rhombohedral Te₂As₂Se [R3̄m, #166], isolated sheet, 2L; PBEsol+D3(BJ); electron affinity 4.2 eV